DFT results

compound  symmetry  system  theory  remark  result
Ge2HfSiO8  Pmmm  on the lattice of Ge2TiSiO8  r²SCAN  -  hole mass (harmonic mean over directions) 1.669 m_e; shear modulus (Hill average) 122.5 GPa; Young's modulus (Hill average) 326.8 GPa; Poisson's ratio (Hill average) 0.334; longitudinal speed of sound in a polycrystal 8.275 km/s; transverse speed of sound in a polycrystal 4.132 km/s
CsNaGeF6  P312  -  HSE06  doubtful  hole mass (harmonic mean over directions) 3.666 m_e